crystal, system, method, remark, result
a-InGaZnO (In:Ga:Zn = 2:3:1), "Ga atom (bonded to 5 O; 3.43 Å from the defect) at an O vacancy holding two H (charge +2; as one H on metal and a hydroxyl; the missing O was bonded to 1 In, 2 Ga and 1 Zn; nearest metals Ga at 1.8 Å, Ga at 2.3 Å, In at 2.4 Å, Zn at 2.8 Å and Ga at 3.4 Å)", LAK on r2SCAN geometries, "such values missed their lab check; a learned potential made the glass; the sign means little, as η is near 1", quadrupole coupling C_Q of ⁷¹Ga 13.9 MHz
amorphous oxide of In and Zn in the atomic ratio 5:1, "O atom (bonded to 3 In and 1 Zn; 3.65 Å from the defect) at an O vacancy (charge +2; the missing O was bonded to 3 In and 1 Zn; nearest metals Zn at 2.1 Å, In at 2.4 Å, In at 2.5 Å, In at 2.6 Å and In at 3.1 Å)", HSE06 on r2SCAN geometries, "such values missed their lab check; a learned potential made the glass; the sign means little, as η is near 1", quadrupole coupling C_Q of ¹⁷O 3.83 MHz
the gas-phase ion-pair formation e⁻ + MgH(NiPr2) → MgH⁻ + NiPr2⁺ (rearranged) + e⁻, -, PBE0-D3(BJ)//ωB97X-D3(BJ), not checked against measurements, thermochemical threshold energy at 0 K 6.76 eV
Ga-vacancy defect near the interface of a pseudomorphically strained In₀.₅Ga₀.₅As epilayer on InP(001), "8.1 Å into the In0.5Ga0.5As from interface 1, at a site bonded to 4 As", HSE06, one site in one model; the defect moves or rebonds away from this site; this method missed its lab check, isotropic In-115 hyperfine coupling of the atom with the most spin (charge state +2) 718.4 MHz